HSE06+D3(BJ) predicts that TaMoS3Te (space group P3m1) (+1% biaxial strain in the (0001) plane) has a volume per atom of 19.1 Å³ per atom. GW (G₀W₀@r²SCAN) gives orthorhombic Ag₂GeTe₂Se (space group Cmc2₁) (lattice fixed to that of Ag₂GeTe₂S) a theoretical bandgap energy of 0.77 eV.